{"formula": "Ni(CO)4/NiSi(111) adsorption system (Ni/Si-terminated, 3.5 CH3/nm² preadsorbed)", "case": "1.16 nm² cell", "xc": "optB88-vdW//rev-vdW-DF2", "remark": "the same calculation in rev-vdW-DF2 missed its lab check on clean surfaces", "ΔE_ads (negative for stable adsorption) [eV]": -0.53}
{"formula": "MoO2(acac)2 on Mo(321) with 5.4 Si/nm² preadsorbed", "case": "1.67 nm² cell, acac: acetylacetonate", "xc": "rev-vdW-DF2", "remark": "this method missed its lab check on clean surfaces", "ΔE_ads (negative for stable adsorption) [eV]": -4.01}